Calculated properties

Crystal  Space group  Theory  States at the Fermi level [per eV per atom]
Zr2V3Ni  P63/mmc  DFT (r2SCAN)  0.78
V₆GeAs  Pm-3  DFT (r2SCAN)  0.98